Simulation summary

| Compound | Space group | System | Theory | Remark | Bulk modulus B [GPa] | experiment |
|---|---|---|---|---|---|---|
| Hf2SiN4 | Fd-3m | in the unit cell of Ge2SiN4 | MACE-MPA-0 (machine-learned potential) | - | 513 | - |
| YSe | Fm-3m | on the lattice of YS | PBEsol | - | 146 | unstrained YSe (Fm-3m): bulk modulus = 82 GPa |
| Mg4HfSnO8 | C2/m | - | MACE-MPA-0 (machine-learned potential) | - | 137 | - |
| K2Sb2TiS6 | P-3 | - | MACE-MPA-0 (machine-learned potential) | - | 31 | - |
| IrCo2Ni | P-6m2 | - | PET-OMat-S (machine-learned potential) | - | 203 | - |
| TiC | Fm-3m | on the lattice of TiN | LDA | - | 360 | unstrained TiC (Fm-3m): bulk modulus = 240.1 GPa |
| λ-manganese dioxide | - | - | PBEsol | not the ground state | 111 | MnO2 (pyrolusite, P42/mnm): bulk modulus = 260 GPa (isothermal) |
| ordered LiTa0.5Nb0.5O3 | R-3 | - | PBEsol | - | 149 | - |
| barium lanthanum niobium oxide Ba2LaNbO6 | C2/m | - | PBEsol | - | 130 | - |
| TiHf4CN4 | R3m | - | SevenNet-0 (machine-learned potential) | - | 264 | - |
| L12 Zn3Nb | - | - | LDA | - | 161 | - |
| yttrium scandium aluminum nitride YSc2AlN4 | P4/mmm | - | PBE | - | 179 | - |
| BaGa2Al2 | C2/m | - | SevenNet-l3i5 (machine-learned potential) | - | 48 | - |
| ordered Ba0.5Ca0.5ZrO3 | P4/mmm | in the unit cell of BaSrZr2O6 | PBEsol | - | 155 | - |
| hafnium niobium carbide HfNb3C4 | Pmmn | - | MACE-MPA-0 (machine-learned potential) | - | 314 | - |
| CoPd3GeSi3 | Pm | - | PET-OMat-S (machine-learned potential) | - | 146 | - |
| ruthenium iron telluride RuFeTe4 | P2/m | - | MACE-MPA-0 (machine-learned potential) | - | 92 | - |
| Rh | Fm-3m | - | LDA | - | 321 | bulk modulus = 270.4 GPa (298 K, isothermal) |
| copper iron platinum fluoride CuFePt2F12 | P-1 | - | PET-OMat-S (machine-learned potential) | - | 28 | - |
| B2 MgPd | - | - | PET-MAD-S 1.6 (machine-learned potential) | - | 92 | - |
| body-centered cubic molybdenum | - | - | r2SCAN+D3(BJ) | - | 281 | bulk modulus = 259.77 GPa (cubic, 298 K) |
| CoCrF2Cl2 | Cmmm | - | MACE-MPA-0 (machine-learned potential) | - | 59 | - |
| Sr3NCl3 | Pm-3m | - | PET-OMat-S+D3(BJ) (machine-learned potential) | - | 45 | - |
| L12 AuAg3 | Pm-3m | - | PBEsol | - | 133 | - |